First-principles data

hexagonal lanthanum oxysulphide [P3̄m1], +2.4% strain along [0001], no Poisson relaxation by HSE06@PBE → calculated energy band gap 4.35 eV